DFT results

With HSE06, we obtain for PtNi₃Ti₄Ge₄ (P4̄3m, cubic) a cell volume per atom of 15.4 A^3/atom.

Calculations on a neutral Mo-on-Nb antisite (site 2 of 2) in ZrNb2MoS8 (P3m1) (36-atom cell, from the pure elements) with LDA (remark: doubtful: it includes the strain energy of another functional's geometry) yield an energy of formation of 0.59 eV.

Calculations on an AgRu₅Sc₆(001) slab (Immm, orthorhombic) (thickness t = 6.7 Å) with PBEsol yield an E_surf of 2.22 J/m².

With HISS, we obtain for a ZnCo₃(112̄0) slab (R3̄m, rhombohedral) (thickness t = 7.5 Å) a theoretical band-gap energy of 0.00 eV.

With r²SCAN, we obtain for a NiCo₄Ru(010) slab (Amm2, orthorhombic) (thickness t = 5.0 Å) a magnetic moment per atom of 1.71 Bohr magnetons per atom.

With HSE06, we obtain for the (10-11) surface of Mo3N2 (R-3m) (4.9 Å film) a theoretical band-gap energy of 0.00 eV.

With HSE06, we obtain for Pt₄Yb₃ (R3̄, rhombohedral) (remark: doubtful: the average over energy may be far from the value at the Fermi level itself, and can even change the other way) an electronic DOS in a window of about ±0.4 eV centered on the Fermi energy of 1.426 states/eV per atom.

With PBEsol+DMFT, we obtain for the (010) surface of V2Ti2O7 (C2/m) (4.3 Å film) a largest paramagnetic-state d-shell local moment at long times of 1.926 μB and a maximum short-time (τ = 0) d-shell moment of 2.148 μB.